DFT results

At the PET-OMat-S (machine-learned potential) level, Bi2S2Se (No. 62) shows an atomic volume of 27 Å3/atom.